Calculated properties

1. amorphous SrTiO3 on 4H-SiC: r²SCAN with hybrid band edges (remark: a learned potential made the glass; this method failed a lab check: barrier for electrons) electron barrier 0.018 eV
2. F-43m InP(110) on P-4m2 InGaP2(100) [zincblende (110)], fit 3: r²SCAN+rVV10 work of separation 1.03 J/m², shortest distance across 2.21 Å, interface dipole -0.30 eV